Simulation summary

formula, space group, functional, magnetic moment [μB per atom]
O4TaTi, "P2/c, no. 13", DFT (PBEsol), 0.16